[HSE06 (on a learned potential's structures, which DFT didn't relax again where its forces were small, with any size correction from that potential's own relaxations, and in HSE06's lattice)] ZnCoF6 (R-3) (remark: here with no correction for the supercell's size): V_F hopping barrier E_mig for the easiest percolating pathway at the HSE06 level = 0.768 eV
[a search for hops corrected in HSE06 (with a learned potential, which alone relaxed some or all structures)] NaCrF4 (P21/c) (remark: here with no correction for the supercell's size): V_F hopping barrier E_mig for the easiest percolating pathway at the HSE06 level = 0.495 eV
[HSE06 (on a learned potential's structures, which DFT didn't relax again where its forces were small, with any size correction from that potential's own relaxations, and in HSE06's lattice)] Na2ZnF4 (Pbam), ion: F, by: vacancy, directions: 1: V_F hopping barrier E_mig for the easiest percolating pathway at the HSE06 level = 0.354 eV
[HSE06 (on a learned potential's structures, which DFT didn't relax again where its forces were small, with any size correction from that potential's own relaxations, and in HSE06's lattice)] SrPdF4 (I4/mcm), ion: F, by: vacancy, directions: 1: V_F hopping barrier E_mig for the easiest percolating pathway at the HSE06 level = 0.312 eV